DFT results

## N(ads) on bare TaC(100), atomic adsorption, 0.78/nm² coverage
RPBE results
closest bonding distance of adsorbate N to surface Ta: 2.20 Å

## O on B's site beside O on N's site in free-standing monolayer h-BN
hybrid DFT (HSE06) results
remark: the same atoms are lower as another defect; such values missed their lab check
transition level ε(0/1+) measured from the VBM: -0.10 eV
defect level ε(+1/0) with respect to the vacuum level: -6.66 eV
acceptor ionization energy (1-/0): 4.83 eV
defect level ε(0/-1) with respect to the vacuum level: -1.74 eV

## monoclinic Al3 N4 Y1 [Cm], rhenium substituting for aluminum, ordered alloy, Wyckoff position 2a, coordinated by 4 N at an average distance of 1.96 Å
DFT (r2SCAN) results
remark: the spin is unsure
no. of unpaired electrons for defect charge +4: 0.0
no. of unpaired electrons for defect charge +3: 1
no. of unpaired electrons for defect charge +2: 2
no. of unpaired electrons for defect charge +1: 1
no. of unpaired electrons for defect charge 0: 2
no. of unpaired electrons for defect charge -1: 1

## polar orthorhombic (Pca21) Hf0.5Zr0.5O2 with Al on 6.25% of the cation sites and F on 3.12% of the anion sites, stress-free, one quasi-random Hf15Zr15Al2O62F2 cell, uniform polarization reversal with the polar and spacer layers swapping roles
DFT-PBEsol results
remark: not checked against measurements
relative energy of the reversed state (initial state = 0, dopants not redistributed): 27.6 meV per formula unit
P_s along c (ΔP/2): 45.6 μC/cm²

## CoCl2(s) [R-3m], etch reaction CoCl2(s) + H2O(g) → CoCl(OH)(g) + HCl(g)
ωB97M-V//r²SCAN+rVV10 results
remark: only r2SCAN+rVV10 has a lab check's verdict
total reaction energy per atom removed: 3.21 eV

## Si4O5N2 on (001) silicon, added B atom (bonded to 1 O at 1.37 Å and 2 N at 1.46 to 1.51 Å; 4.0 Å into the amorphous Si4O5N2 from the interface) at a Si dangling bond (backed by two N and one O) with B in place of the Si (charge 0; 4.0 Å into the amorphous Si4O5N2 from the interface) in a stack
PBEsol ΔSCF on HSE06 geometries results
remark: atoms' shifts narrowly missed their lab check; one small model of the interface; a final state kept from drawing electrons into an empty level
Si-VBM-referenced B 1s binding energy E_b with single-line calibration to experiment: 192.68 eV

## Ir self-diffusion along the coincidence interface of Ir(111) with bcc Ta(110), 6:5 coincidence cell, rotation angle 19.5°, Ta strained by 0.8% and -1.3%
RPBE results
remark: the same calculation in r2SCAN missed its lab check; an idealized interface; metastable, as the host can rebuild around the defect
formation energy of an Ir vacancy, E_f^vac: 1.36 eV

## the aqueous cleavage of the Si-O bond of Si(OH)3-OSi(OSiH3)3 (a cluster model of SiO2) by OH⁻, 3 further explicit waters, etchant at 1 mol/L, associative path
B3LYP-D4/C-PCM results
remark: this method missed its lab check
Gibbs free energy increase at 25 °C between the two points that define the ωB97M-V barrier: 74.3 kJ mol⁻¹